First-principles data

DFT (r2SCAN) run on Ca4Zn2SbAsBi2 (space group #8) finished: volume = 27.6 Å³ per atom
hybrid DFT (HSE06) run on Ti3Sn (space group Pm-3m), -1.6% biaxial strain in the (001) plane finished: volume = 17.6 Å³ per atom
DFT-PBEsol run on Ga2AlB2P5 (space group R3m) finished: transverse speed of sound in a polycrystal = 4.379 km/s, elastic Debye temperature = 566.5 K
hybrid DFT (HSE06) run on Ru2GeAl (space group #123) finished: bulk modulus = 241 GPa
DFT (r2SCAN) run on TiZrTe4 (space group #10), at 1.5 GPa finished: density of states within about 0.2 eV of the Fermi level = 0.323 states/eV per atom
DFT-PBEsol run on SnCd2SiN4 (space group #82) finished: density = 6.589 g/cm³, mean distance to the nearest neighbour = 1.921 Å, lattice constant a = 4.904 Å, lattice constant c = 8.963 Å, mean distance from the Cd site to its 4 nearest neighbours = 2.253 Å
vdW-DF-cx run on In3NSb2 (space group I-4m2) finished: density of states within about 0.2 eV of the Fermi level = 0.291 states/eV per atom
optB88-vdW run on SrSbAs (space group P3m1) (remark: doubtful) finished: mean Fermi velocity = 6.248 10⁵ m/s